Task: estimate the PET-MAD-S 1.6 (machine-learned potential) result for V4NbZr3Ge4 [I4mm] (remark: without LO-TO splitting).
Answer: highest optical phonon frequency at Γ 300 cm⁻¹

Q: What does DFT-PBEsol give for Ni6TiSi4 [P-6m2]?
A: The B_0 is 204 GPa.

Task: estimate the DFT-HSE06 result for GaNb2 [P-62m].
Answer: formation energy per atom -0.3 eV per atom

Task: estimate the r2SCAN+SOC result for WZn2MgAs4 [I-42m].
Answer: electronic density of states near the Fermi level (within about 0.2 eV) 0.072 states/eV per atom